DFT results

crystal; symmetry; functional; result
hexagonal Sc2ZrGa6; P6/mmm, no. 191; r2SCAN meta-GGA; "ε1 at 633 nm 5.4; absorptive part ε2 of the complex permittivity for 633 nm light 20"
cubic BiCu3Ni4O12; Im-3, no. 204; r2SCAN+U; "Im ε_inter at ħω = 0.5 eV 26; Im ε_inter at ħω = 0.75 eV 16; Im ε_inter at ħω = 1 eV 14; Im ε_inter at ħω = 1.25 eV 9.5; Im ε_inter at ħω = 1.5 eV 8.3; Im ε_inter at ħω = 2 eV 7.2"
monoclinic La4Sb2AsS; P2/m, no. 10; r2SCAN+rVV10; bulk modulus K 66 GPa
triclinic Rb(O2)4F6; P-1, no. 2; r2SCAN+rVV10; magnetization M 0.00 μB per atom
La4CoPd; C2/c; r2SCAN meta-GGA; average on-site plus induced spin moment μs per Co 0.04 μB
rhombohedral Ba2SrV2O8; R-3m, no. 166; r2SCAN meta-GGA; "mean Ba Bader volume 22.2 Å³; mean Sr Bader volume 17.9 Å³; mean V Bader volume 7.3 Å³; mean O Bader volume 15.4 Å³"
tetragonal Cs2YbMgBi2; P-4m2, no. 115; r2SCAN+rVV10; "C11 39.2 GPa; C12 9.8 GPa; C13 12.1 GPa; C33 29.1 GPa; C44 5.0 GPa; C66 19.3 GPa"
monoclinic Sr2Mg3Zn2; C2/m, no. 12; r2SCAN meta-GGA; "unscreened plasma frequency 4.48 eV; RMS Fermi velocity 5.67 ×10⁵ m/s; resistivity–mean free path product (ρλ) 15.7 ×10⁻¹⁶ Ω m²; lowest free-carrier plasma energy 3.32 eV; largest principal value of ωp 5.23 eV; figure of merit ρλ along the optimal transport axis 12.4 ×10⁻¹⁶ Ω m²"
Cu(AsF6)F; Imma; r2SCAN meta-GGA; "As NQCC (absolute value) 66.3 MHz; highest As NQR frequency 33.2 MHz"
Sr2GeAsN; P21/m; r2SCAN + SOC; "valence-band spin-splitting energy 0.00 meV; linear-in-k valence-band spin-splitting parameter 0.00 eV Å; conduction band spin-splitting energy 0.00 meV; spin-splitting coefficient α for conduction electrons 0.00 eV Å"
PrPt2; Fd-3m; r2SCAN meta-GGA; "mean Pr Bader volume 18.6 Å³; mean Pt Bader volume 20.2 Å³"
orthorhombic La3Rh7P2; Cmmm, no. 65; r2SCAN meta-GGA; "CIELAB lightness L* 79; CIELAB red-green coordinate a* 1; CIE 1976 b* coordinate 3; C*ab 3"
2H-AgAlO2; -; r2SCAN meta-GGA; "rate of change of the band gap with pressure 16.6 meV/GPa; calculated derivative of the band gap with respect to ln V -2.86 eV; calculated direct-gap volume deformation potential aV -4.63 eV; bulk modulus under hydrostatic loading 172 GPa"
ZrVAl; Imma; r2SCAN meta-GGA; formation energy per atom -0.35 eV atom⁻¹
monoclinic Pd4Pt3Sn; C2/m, no. 12; r2SCAN meta-GGA; formation energy per atom -0.24 eV atom⁻¹
monoclinic Sc8Ni2Rh; C2/m, no. 12; r2SCAN meta-GGA; "electric field gradient Vzz at Ni -2.59 ×10²¹ V/m²; EFG asymmetry (Ni) 0.65; Ni NQCC (absolute value) 10.1 MHz; highest Ni NQR frequency 5.41 MHz; electric field gradient Vzz at Rh 5.73 ×10²¹ V/m²; EFG asymmetry (Rh) 0.60"
orthorhombic Ca5SiO4(AsO4)2; P212121, no. 19; r2SCAN meta-GGA; "electron DOS effective mass 0.53 m_0; effective conduction band density of states (300 K) 9.8e+18 cm^-3; energy distance from the lowest conduction band to the next 0.43 eV; effective hole mass for density of states calculations 22 m_0; effective density of states in the valence band at room temperature 2.6e+21 cm^-3; energy separation between the two highest valence bands 0.00 eV"
monoclinic Li3Ni2OsO6; C2/m, no. 12; r2SCAN+U; "E_hull 1 meV/atom; crystal density 6.42 g/cc; ΔHf (incl. SOC) -1.664 eV atom⁻¹"
rhombohedral Li(O2)4; R-3m, no. 166; r2SCAN meta-GGA; O 2p PDOS at EF (states/eV/O atom) 0.033
Cd3Mn2Te5; I-4m2; r2SCAN+rVV10; "hole effective mass in the ab plane 1.3 m_0; mh* along c 1.3 m_0"
orthorhombic La3ZnO; Imma, no. 74; r2SCAN+rVV10; "electric field gradient Vzz at Zn 1.22 ×10²¹ V/m²; EFG asymmetry (Zn) 0.56; Zn NQCC (absolute value) 3.59 MHz; highest Zn NQR frequency 1.02 MHz; electric field gradient Vzz at O 0.54 ×10²¹ V/m²; EFG asymmetry (O) 0.48"
tetragonal Na3Ba(O2)4; I4/mmm, no. 139; r2SCAN meta-GGA; "reflectivity at 450 nm 3 %; reflectivity at 550 nm 2 %; reflectivity at 633 nm 13 %; reflectivity at 650 nm 25 %"
triclinic C22H25NO5S; P1, no. 1; r2SCAN+rVV10; "mean C Bader volume 9.4 Å³; mean H Bader volume 6.5 Å³; mean O Bader volume 15.2 Å³; mean N Bader volume 12.9 Å³; mean S Bader volume 26.1 Å³"
tetragonal CaLa2Bi2; P4/mbm, no. 127; r2SCAN+rVV10; average volume per atom 33.8 Å³/atom